Computed values

| formula | space group | system | functional | density of states within about 0.2 eV of the Fermi energy [states/eV per atom] |
|---|---|---|---|---|
| Zr2TiC3 | Immm | on the lattice of Nb2TiC3 | PBE | 0.143 |